Calculated properties

r2SCAN+U run on ordered Ba0.25Sr2.75Fe2O6(001) (space group Cm) finished: surface formation energy = 0.69 J m-2
r2SCAN+rVV10 run on Bi2In4S9(201) (space group P2_1/m) (remark: perhaps lowered by a distortion) finished: surface formation energy = 0.53 J m-2
r²SCAN run on ZnGaAl2SiN5(102) (space group P2_1) finished: surface formation energy = 2.04 J m-2
r2SCAN+rVV10 run on YPtSb (space group F-43m), (111) surface (remark: may be polar) finished: surface formation energy = 1.68 J m-2
r²SCAN run on CaSi2S5(001) (space group Cmce) finished: surface formation energy = 0.13 J m-2
r²SCAN run on Ag3SbS4(010) (space group Pmn2_1) finished: surface formation energy = 0.17 J m-2
r²SCAN run on Ca2Ti3O8 (space group C2/m), (31-1) surface finished: surface formation energy = 0.74 J m-2
r²SCAN run on Ag3ScSb2S6(10-11) (space group R-3) finished: surface formation energy = 0.34 J m-2
r²SCAN run on Cu2C3Se2(0001) (space group P-3m1) finished: surface formation energy = 0.05 J m-2
r²SCAN run on Zr3Pt2CuIn2Sb(20-1) (space group Cm) (remark: may be polar) finished: surface formation energy = 1.78 J m-2
r²SCAN run on LaY7O12 (space group C2/c), (110) surface finished: surface formation energy = 1.22 J m-2
r²SCAN run on Cs2CaCl4 (space group Pbam), (011) surface finished: surface formation energy = 0.19 J m-2
r2SCAN+rVV10 run on VTc2Ga(210) (space group Fm-3m) finished: surface formation energy = 2.88 J m-2
r²SCAN run on MgVOsIr (space group F-43m), (111) surface finished: surface formation energy = 3.02 J m-2
r²SCAN run on LuPt5Si(111) (space group P4/mmm) finished: surface formation energy = 1.99 J m-2
PBEsol run on calcite-type ScBO3 (space group R-3c), (01-12) surface finished: surface formation energy = 0.98 J m-2
r²SCAN run on ZnGa2GeP4(110) (space group I-42m) finished: surface formation energy = 0.91 J m-2
r²SCAN run on Cd4TaNb3O14 (space group R-3m), (10-11) surface finished: surface formation energy = 1.26 J m-2
r²SCAN run on La16O23(O2) (space group P1), (11-3) surface finished: surface formation energy = 0.77 J m-2
r²SCAN run on Y2CdGa3Ge(0001) (space group P-3m1) finished: surface formation energy = 0.70 J m-2
r²SCAN run on AlTi6O3 (space group P-3m1), (01-14) surface finished: surface formation energy = 1.73 J m-2
r²SCAN run on Pt6Sb (space group P63/m), (0001) surface (remark: perhaps lowered by a distortion) finished: surface formation energy = 1.15 J m-2
r2SCAN+rVV10 run on CuGeSbTe(112) (space group P-42_1m) finished: surface formation energy = 0.55 J m-2
r²SCAN run on SrNi2B2C(112) (space group I4/mmm), NM calculation finished: surface formation energy = 1.14 J m-2
r²SCAN run on BeSnAsP(221) (space group Cc) finished: surface formation energy = 0.94 J m-2
r²SCAN run on SrCu2O2 (space group C2/m), (110) surface finished: surface formation energy = 0.68 J m-2
r²SCAN run on TaPt3(011) (space group Pmmn) finished: surface formation energy = 2.09 J m-2
r²SCAN run on Ta10Ge6Si(0001) (space group P-31m) finished: surface formation energy = 1.90 J m-2
r²SCAN run on Sr2CaMg4Be2N6(010) (space group Cm) finished: surface formation energy = 1.41 J m-2
r²SCAN run on SnO(SO4) (space group C2/c), (110) surface finished: surface formation energy = 0.62 J m-2
r²SCAN run on K2Dy2Cu4Sc2S9(10-1) (space group C2/m) finished: surface formation energy = 0.56 J m-2
r²SCAN run on Ni2MnGa (space group I4/mmm), (112) surface finished: surface formation energy = 1.68 J m-2